Simulation summary

| Compound | Space group | Case | Functional | Remark | Result |
|---|---|---|---|---|---|
| BCl3 adsorbed on diamond(111), with one H on each top C atom | - | coverage 1.14 per nm², intact | HSE06-D3//r²SCAN+rVV10 | not checked against measurements | Ead (negative values indicate attraction to the surface) -0.37 eV |
| rhombohedral LaAlO3 | R-3c | Ni on Al's site, net spin 1 μB at charge 0 and 2 μB at charge -1 | DFT-r2SCAN | such values missed their lab check | spectral width of the emission at T = 0 K (e⁻ capture, initial q = 0) 0.58 eV |